Compound & Case & Theory & Remark & per-molecule reaction energy ΔE_r (from the uncoated surface and gaseous reactant, ΔE_r < 0 favorable) [eV] \\
\hline
bare rutile TiO2(110) & ordered monolayer of the alcohol C12H26O (R-OH → RO* + H*, R = dodecyl, H* on a surface anion), 3.49 molecules per nm², 2 per cell & BEEF-vdW on rev-vdW-DF2 geometries & not checked against measurements; sensitive to the slab's thickness; protons moved, so the layer isn't quite the equation's product & -1.55 \\